## hexagonal close-packed Ni, (0001) surface, thickness t = 10.2 Å
DFT (LDA) results
work function φ: 5.50 eV
expt.: Ni (phase not stated): work function 5.15 eV (thermionic)

## In$_3$AlP$_3$As (P3m1, #156), Si incorporated on the P sublattice ($\mathrm{Si_{P}}$) (next to 1 Al and 3 In), 16.7% Si-doped
DFT-r2SCAN results
calculated occupied-unoccupied gap: 0.000 eV

## NaCl-type TlBr, (0 0 1) surface, thickness t = 6.8 Å
DFT-PBE results
ionization energy: 5.50 eV

## GeSi$_2$N$_4$ (P2$_1$/m, #11), (0 1 0) surface, thickness t = 4.4 Å
PBE+D3(BJ) results
EA: 5.17 eV